Calculated properties

At the PBEsol level, a single ruthenium atom supported on bare m-HfO$_2$($\bar{1}$11) (remark: the same calculation in r2SCAN+rVV10 missed its lab check on barriers; a lower route may have been missed; the adatom is metastable, as it's lower once it enters or rearranges the surface; it may sink or react before it hops) shows a minimum activation energy for surface diffusion by hopping of 1.376 eV and an E$_a$ for hopping along the second-fastest diffusion direction of 1.427 eV.
At the r²SCAN with HSE06 band edges level, Fe$_{\mathrm{Ta}}$ in ferroelectric lithium tantalate (R3c) (remark: less sure for a partly filled d or f shell; an unsure finite-size correction; the carriers may be the host's own; a charge may not be stable; the host's gap is unsure; this method missed its lab check) shows an E(4+/5+) - E$_{VBM}$ of 0.40 eV and an E$_{CBM}$ - E(4+/5+) of 5.04 eV.
According to rev-vdW-DF2, Ru(EtCp)2 adsorbed on bare TiN(111), ending in Ti (coverage 0.68 per nm², reacted: split into RuC14H16 (on Ti) and 2 × H (on Ti), 3 Ru-C and 3 C-H bonds opened and 1 Ru-H bond formed) (remark: the same calculation in r2SCAN+rVV10 missed its lab check; other products may be lower) has an energy change on reactive adsorption of the gas-phase molecule (negative if exothermic) of -7.25 eV.
According to DD-PBE0 on HSE06 geometries, a technetium dopant on a gallium site in InGaZnO4 (No. 10) (Ga and Zn ordered in rows, charge 0, spin 2, about Cs symmetry) has a spin population summed over all Ga atoms of 0.03 electrons, a spin population summed over all In atoms of 0.01 electrons, a spin population summed over all O atoms of 0.68 electrons, a spin population summed over all Tc atoms of 3.22 electrons and a spin population summed over all Zn atoms of 0.05 electrons.
According to HSE06 on r²SCAN+rVV10 geometries, HfO$_2$ (polar orthorhombic Pca2₁) doped with Y on 6.25% of the cation sublattice and charge-balanced by vacancies on 1.56% of O sites ((001) film at -3% biaxial strain, one quasi-random Hf30Y2O63 cell, uniform polarization reversal through the tetragonal structure) has a calculated bandgap energy (at the transition state) of 5.29 eV.
According to RPBE//rev-vdW-DF2, C/D0_23-ZrAl$_3$(110) (Al-terminated), with C as atoms (1.47 nm² cell) (remark: not checked against measurements; lies above a mixture of thinner and denser layers in rev-vdW-DF2) has a mean formation energy per adsorbate at 2.0 per nm², against CH$_4$(g) and H$_2$(g) of 2.46 eV.
At the optB88-vdW//rev-vdW-DF2 level, the reaction Ir(MeCp)(chd)* + O* → Ir(cyclo[C(CH2)CHCHCHCH])(chd)* + OH* on Ir(211) precovered with 7.7 O per nm² (1.82 nm² cell, chd: 1,3-cyclohexadiene) (remark: the same calculation in rev-vdW-DF2 missed its lab check on clean surfaces' barriers; the barrier may be too low, as DFT didn't follow the whole path; it binds differently on the clean surface; the clean surface's cell may differ in width) shows a transition-state destabilisation relative to the clean surface, both energies referenced to the gas (positive = less stable) of 2.20 eV.
According to r2SCAN, magnesium substituting for copper at the coincidence interface of Al-terminated θ-phase CuAl$_2$(001) with TiN(001) (one solute atom per 0.72 nm², matched at 1:4 surface cells, rotated by 0°, TiN strained by 0.3% and 0.3%) (remark: this method missed its lab check; an idealized interface, with no sites tried inside the TiN) has a change in ideal work of separation per segregant atom, Rice-Wang thermodynamic model, segregant on the CuAl$_2$ fracture surface (negative if embrittling) of -0.43 eV and a change in interfacial work of separation ΔW$_{sep}$ per area, solute on the CuAl$_2$ side after fracture of -0.10 J/m2.
According to HSE06, the Be$_{\mathrm{C}}$–O$_{\mathrm{C}}$ center in diamond (carbon) (charge +1, spin 1/2, about Cs symmetry, nucleus: C with 4 C at 1.50 to 1.55 Å, 1.5 Å from the atom with the most spin) has an isotropic ¹³C hyperfine coupling constant of -10.9 MHz, a ¹³C anisotropic hyperfine parameter b (A∥ = a + 2b) of 2.14 MHz, a spin-up minus spin-down electron count in the atom's Voronoi cell of 0.005 electrons, a net s-electron spin within the atom's projector augmented-wave sphere of -0.001 electrons and an atomic p spin population ρ$_p$ (PAW sphere) of 0.001 electrons.
At the ωB97M-V/SMD//B3LYP-D4 level, the wet-etch step in which OH⁻ breaks the Ge-Ge bond of GeH-Ge at a corner of a ten-atom germanium cluster terminated by H (cluster model of the (111) Ge face), in aqueous solution (3 further explicit waters, etchant at 1 mol/L, direct path with no adduct) (remark: this method missed its lab check; the change with temperature is unreliable; ωB97M-V's barriers for Ge and SiGe are far above those from measured etch rates) shows a maximum Gibbs energy rise from the reactants or any minimum to a later transition state at 80 °C of 137.3 kJ/mol and a log10 of the reaction rate per bond in 1/s from the Eyring equation at 80 °C with 1 M etchant of -7.4.
At the r²SCAN+rVV10//rev-vdW-DF2 level, Al(CH3CH(CH2)CH3)2Cl adsorbed on Al/Cu-terminated θ-CuAl2(101) (remark: the same calculation in rev-vdW-DF2 missed its lab check) shows an adsorption energy (negative values indicate binding) of -1.74 eV and an energy of formation from Al(s), CH$_4$(g), HCl(g) and H$_2$(g) of 2.88 eV.
According to RPBE on rescaled rev-vdW-DF2 geometries, the H_Si defect 2.6 Å beneath the Si-terminated MnP-type RhSi(011) surface (axes b < a < c) (remark: the same calculation in rev-vdW-DF2 missed its lab check on pure metals) has a substitution energy of H for Si, H from gaseous ½ H$_2$, Si returned to solid Si of 2.54 eV and an E$_{seg}$ (vs. equivalent site 4.2 Å deep, negative when this site is preferred) of -0.02 eV.
According to r²SCAN+rVV10, the reaction SiH2Cl2 → SiH2Cl* + Cl* (dissociative adsorption) on adsorbate-free anatase TiO$_2$(101) (1.16 nm² cell) has a zero-point energy correction to the adsorption energy before reaction of 0.02 eV.
According to HSE06, a SH-treated Ga dangling bond (N3 back-bonded) near the SiO$_2$/Al$_{0.25}$Ga$_{0.75}$N interface on the polar faces (0.6 Å into the Al0.25Ga0.75N from interface 1, the metal face, (0001), of Al0.25Ga0.75N against SiO2) (remark: one site in one model; the passivant also bonds to other atoms; the passivant doesn't stay bonded at the defect; the defect moves or rebonds away from this site; its depth differs with its charge) has a net spin moment of the cell at charge +1 of 1 Bohr magnetons and a peak single-atom spin from Hirshfeld population analysis, on S, in the +1 charge state of 0.56 Bohr magnetons.
At the rev-vdW-DF2 level, the reaction Rh(acac)(cod)* + O* → Rh(cyclo[CH2CH2CHCHCH2CHCHCH])(acac)* + OH* on Rh(111) precovered with 7.6 O per nm² (1.57 nm² cell, acac: acetylacetonate, cod: 1,5-cyclooctadiene) (remark: this method missed its lab check on clean surfaces' barriers; the layer rearranges into a higher form than its reference, and a lower one may exist; the layer has a lower arrangement that the search missed; the search may have missed a lower arrangement of the layer) shows an activation barrier with respect to the separately adsorbed reactants of 1.82 eV.
At the r²SCAN+rVV10 level, a C atom (bonded to 3 H and C; one of 3 alike) of intact adsorbed (3-aminopropyl)triethoxysilane on dried amorphous SiO2, with strained, exposed Si and 1.4 free OH per nm² (coverage 0.69 per nm²) (remark: one small patch, and a learned potential made the glass; the surface is metastable, as it has a lower form) shows a length of the C–H bond of 1.09 Å, an internuclear distance of the carbon-carbon bond of 1.51 Å and a height along the surface normal, measured from the adsorbate-free slab's topmost heavy atom of 2.4 Å.
At the r²SCAN-D4/SMD//B3LYP-D4 level, Sc(OH)$_2$(H$_2$O)-OSi(OH)$_3$ (cluster model of scandium silicate) undergoing acid hydrolysis of its Sc-O bond by H$_3$O⁺ in water (3 further explicit waters, etchant at 1 mol/L, hydrolysis) (remark: this method missed its lab check; the change with temperature is unreliable; the metal has fewer neighbors than in many solids, so may react far more easily than its film; the metal may hold too few waters; ωB97M-V's barriers on metals are below measured ones; forms with a further bridge, which can be much lower, were left out) shows a log10 of the reaction rate per bond in 1/s from the Eyring equation at 80 °C with 1 M etchant of 5.3 and a log10 of the reaction rate per bond in 1/s from the Eyring equation at 160 °C with 1 M etchant of 6.5.
According to DD-PBE0 on HSE06 geometries, Zn on Si's site next to interstitial Na in diamond cubic Si (Fd-3m) (charge 0, spin 1/2, about Cs symmetry, nucleus: Si with 4 Si at 2.35 to 2.36 Å, 3.75 Å from the atom with the most spin, mean of 2 alike) (remark: probably depends on the cell's size; the isotropic part lacks core polarization) has a ²⁹Si a$_{iso}$ of -12.0 MHz and a ²⁹Si dipolar hyperfine coupling T (A∥ = a$_{iso}$ + 2T) of -4.77 MHz.
At the r2SCAN level, a Ga atom (bonded to 4 O at 1.83 to 1.95 Å) in amorphous In-Ga oxide (In:Ga = 2:1) (defect-free, quenched sample 7) (remark: such values missed their lab check; a learned potential made the glass) shows a ⁷¹Ga quadrupole coupling constant (C_Q) of 27.4 MHz and an electric field gradient asymmetry parameter of 0.62.
At the r2SCAN level, C2/m β-Ga$_2$O$_3$ with 8.33% Re-for-Ga substitution (3.2×10²¹ dopants per cm³) (periodic array of neutral dopants, site beside 6 O, at the undoped r2SCAN lattice, no spin-orbit coupling) (remark: the same calculation in HSE06 missed its lab check; dopant states pin the Fermi level, so the carrier count is an estimate) shows a Fermi level position above the VBM of 3.880 eV and a doping-induced increase in optical bandgap of 0.898 eV.
According to r2SCAN, an O atom (bonded to 4 In; 3.48 Å from the defect) at interstitial H (charge +1; as a hydroxyl; nearest metals Zn at 2.4 Å, Zn at 2.6 Å, In at 2.7 Å, In at 2.9 Å and In at 2.9 Å) in amorphous In-Zn mixed oxide with a molar In-to-Zn ratio of 2:1 (remark: such values missed their lab check; a learned potential made the glass) has a ¹⁷O C_Q of 2.19 MHz and an electric field gradient asymmetry parameter of 0.35.
At the r2SCAN level, a Zn atom (bonded to 5 O; 3.86 Å from the defect) at interstitial H (charge -1; as a hydroxyl; nearest metals Zn at 2.4 Å, Zn at 2.5 Å, Zn at 2.5 Å, Zn at 2.8 Å and Zn at 3.1 Å) in amorphous Ga-Zn oxide (Ga:Zn = 1:5) (remark: such values missed their lab check; a learned potential made the glass; it may ionize in a larger cell; metals trap two of the electrons, and in HSE06 such forms are almost never as stable as charge +1) shows a ⁶⁷Zn quadrupole coupling C_Q (eQV_zz/h) of -25.0 MHz and an electric field gradient asymmetry parameter of 0.62.
According to a mean-field microkinetic model on optB88-vdW//rev-vdW-DF2 (worse than guessing on published processes), thermal ALD of Ni2Si on Ni-terminated δ-Ni2Si(100) (axes b < a < c) from Ni(dmap)2, then Si3H8 (doses: 10 Pa for 2 s then 100 Pa for 10 s, with 5 s purges, dmap: 1-dimethylamino-2-propoxide) (remark: this model missed its lab check; growth from the precursor alone may be false; the model has no sink for the precursor's carbon, so any that stays limits growth; saturation is unsure, as dense layers rebuild the surface; no growth of Ni2Si, with solid SiO2 favoured; that may be false, as this functional puts deposition too far uphill) has a net growth per cycle of nickel at a deposition temperature of 300 °C of 0.00 atoms/nm² and a net growth per cycle of silicon at a deposition temperature of 300 °C of 0.00 atoms/nm².
At the rev-vdW-DF2 level, the reaction NiCp(NO)* → Ni(NO)* + (Cp)* on Si-terminated NiSi2(111) precovered with 15.6 Ni per nm² (1.15 nm² cell) (remark: this method missed its lab check on clean surfaces' barriers; the surface itself rearranges) shows a forward barrier E$_a$,fwd, referenced to the adsorbed reactant of 0.55 eV and an apparent activation energy relative to the gas-phase reactant of -2.04 eV.
At the r²SCAN+rVV10 level, the reaction NH3(g) → N(surface) + 3/2 H2(g) on N-covered Ag(111) at a coverage of 4.6 N atoms/nm², starting from the clean surface (0.86 nm² cell) (remark: this method missed its lab check; a rebuilt layer, which a real surface needn't reach) shows a coverage-averaged reaction energy, 0 → this coverage of 3.60 eV.
According to CCSD(T)//ωB97X-D3(BJ), the gas-phase dissociative electron attachment e⁻ + ZnMe2(NCMe) → ZnMe(NCMe)⁻ (as loosely held pieces) + CH3 (NCMe: acetonitrile) (remark: not checked against measurements) has a thermodynamic threshold (T = 0 K) of 2.13 eV.
According to PBEsol, monoclinic (P21/c) Hf0.5Zr0.5O2 with Na on 6.25% of the cation sites and compensating vacancies on 4.69% of the O sites (stress-free, one quasi-random Hf15Zr15Na2O61 cell) (remark: not checked against measurements) has an energy referenced to the polar Pca21 structure of -53.8 meV per formula unit.
At the B3LYP-D4/C-PCM level, the second transition state in the aqueous cleavage of the Si-Ge bond of Si(OH)3-Ge(SiH3)3 (a cluster model of SiGe) by F⁻ (3 further explicit waters, etchant at 1 mol/L, associative path; at this point: Si-Ge breaks) shows a distance between the central Si and the leaving Ge of 2.826 Å and an abs(ν$_{imag}$) of 64 cm⁻¹.
At the r2SCAN level, boron phosphide (F$\bar{4}$3m) (in shear on (111) along [1-10], other stresses relaxed) shows a B-P bond length (most elongated bond of this type) under a shear strain of 17.5% of 2.002 Å, a B-P bond length (most elongated bond of this type) under a shear strain of 21% of 2.019 Å, a B-P bond length (most elongated bond of this type) under a shear strain of 24.5% of 2.038 Å, a B-P bond length (most elongated bond of this type) under a shear strain of 28% of 2.060 Å, a B-P bond length (most elongated bond of this type) under a shear strain of 31.5% of 2.095 Å and a B-P bond length (most elongated bond of this type) under a shear strain of 35% of 2.138 Å.
At the B2GP-PLYP-D3(BJ)//ωB97X-D3(BJ) level, gaseous FeOBr (name: bromooxoiron) (remark: not checked against measurements; this method's vertical and adiabatic electronic energies are in an impossible order, so at least one is poor) shows a vertical IE of 10.63 eV.
According to HSE06, C on O's site next to Zn on Al's site in α-Al2O3 (R-3c) (charge +2, spin 1/2, about C1 symmetry, nucleus: O with 3 Al at 1.79 to 1.91 Å, 2.59 Å from the atom with the most spin) has a ¹⁷O hyperfine coupling (A$_{xx}$ + A$_{yy}$ + A$_{zz}$)/3 of -18.4 MHz, an axial component of the ¹⁷O hyperfine tensor, (A∥ − A$_{iso}$)/2 of -7.21 MHz, a ¹⁷O quadrupolar coupling constant C$_Q$ of 2.64 MHz, an asymmetry parameter η of 0.59, a spin-up minus spin-down electron count in the atom's Voronoi cell of 0.042 electrons and a net s-electron spin within the atom's projector augmented-wave sphere of 0.002 electrons.
At the PBEsol on HSE06 geometries level, the Mg$_{\mathrm{Si}}$–Si$_{\mathrm{N}}$ center in β-silicon nitride (charge -2, spin 1/2, on the N site with 3 Si at a mean 1.74 Å, about Cs symmetry, nucleus: Si with 4 N at 1.75 to 1.76 Å, 2.83 Å from the atom with the most spin) shows a spin-up minus spin-down electron count in the atom's Voronoi cell of 0.030 electrons.